Computed values

[r²SCAN] tau-MnAl in P4/mmm, #123: bulk modulus = 97 GPa
[r²SCAN] triclinic LiAg₆F₁₂ in P1̄, #2: shear modulus = 15 GPa, Young's modulus = 40 GPa
[Boltzmann equation in the hybrid HSE06] cubic CuInAl₄S₈ in F4̄3m, #216, temperature: 300: mean lattice thermal conductivity in HSE06 at 300 K = 6.73 W/(m K), lattice thermal conductivity in its worst direction at 300 K by the Boltzmann equation in HSE06 = 6.73 W/(m K), ratio of the best direction's lattice thermal conductivity to the worst's at 300 K by the Boltzmann equation in HSE06 = 1.00, mean width of the phonons, as a share of their frequency, at 300 K by the Boltzmann equation in HSE06 = 2.00 %, share of the lattice thermal conductivity that is tunnelling between modes at 300 K by the Boltzmann equation in HSE06 = 6.13 %
[Boltzmann equation in r²SCAN] RaTi2O5 in C2: mean width of the phonons, as a share of their frequency, at 300 K by the Boltzmann equation in r2SCAN = 8.04 %
[r²SCAN+rVV10] orthorhombic In₄AsP₃ in Amm2, #38: lattice thermal conductivity along a at 300 K by the Boltzmann equation in r2SCAN = 36.38 W/(m K), lattice thermal conductivity along b at 300 K by the Boltzmann equation in r2SCAN = 32.73 W/(m K), lattice thermal conductivity along c at 300 K by the Boltzmann equation in r2SCAN = 32.59 W/(m K), free path beyond which half of the heat is carried at 300 K by the Boltzmann equation in r2SCAN = 570.9 nm, mean lattice thermal conductivity with one isotope of each element at 300 K by the Boltzmann equation in r2SCAN = 34.01 W/(m K), share of the heat-carrying phonons' scattering that is by four-phonon collisions at 300 K by the Boltzmann equation in r2SCAN = 31.0 %
[r²SCAN] InCr4Se8 in F-43m: volume = 22.9 Å³/atom
[r²SCAN] orthorhombic Li₃Sr₃Ni₄N₄ (001) surface in Immm, #71: work function = 2.57 eV
[r²SCAN] NiSbSe in P213: density = 7.59 g/cm³, energy above competing phases = -15 meV/atom, cohesive energy = 3.55 eV/atom, states at Fermi level = 0.46 per eV per atom
[Boltzmann equation in r²SCAN] trigonal Ca₂YbO₃ in P3̄m1, #164 (remark: without scattering by electrons): ratio of the lattice thermal conductivity in r2SCAN at 300 K in the best direction to that in the worst = 2.35, lattice thermal conductivity in r2SCAN at 300 K in the worst direction = 5.06 W/(m K), mean lattice thermal conductivity at 300 K by the Boltzmann equation in r2SCAN = 9.60 W/(m K)
[r²SCAN] trigonal Ag₃In₂ (101̄1) surface in P3̄m1, #164: work function = 4.18 eV
[r²SCAN] orthorhombic Zn₃Hf₂O₇ in Cmc2₁, #36: lattice thermal conductivity in its best direction at 300 K by the Boltzmann equation in r2SCAN = 3.41 W/(m K)
[r²SCAN] orthorhombic WMo (111) surface in Cmmm, #65: surface energy = 3.28 J/m2
[r²SCAN] tetragonal Sc₂AgSi₂ in P4/mbm, #127: London penetration depth without defects in r2SCAN, with any correction for spin-orbit coupling = 63 nm, coherence length without defects in r2SCAN, with any correction for spin-orbit coupling = 1019 nm, product of λ and the phonons' mean square energy in r2SCAN, with any correction for spin-orbit coupling = 299 meV², logarithmic mean energy of the phonons that couple in r2SCAN, with any correction for spin-orbit coupling = 19.8 meV
[r²SCAN0] monoclinic AgSbSiO₅ in C2/c, #15: electronic permittivity = 3.21, lowest optical vibration at Γ = 40 cm⁻¹, highest vibration at Γ, with the longitudinal shift = 1055 cm⁻¹
[r²SCAN0, of the electrons alone, at long wavelengths] monoclinic Rb₃YF₆ in P2₁/c, #14: birefringence = 0.005, refractive index = 1.386
[r²SCAN] cubic ScRu₄Sn₃ in Im3̄m, #229: density = 10.31 g/cm³, energy above competing phases = -20 meV/atom, cohesive energy = 5.26 eV/atom, states at Fermi level = 0.22 per eV per atom